First-principles data

FeNi₆Al₃ [P2₁/m] was studied in r²SCAN, where its density of electronic states at ε_F equals 0.59 per eV per atom.